Simulation summary

Formula  Space group  Theory  Elastic constant C44 [GPa]
Ti4Hf2C5  R-3m  PET-OMat-S (machine-learned potential)  118.5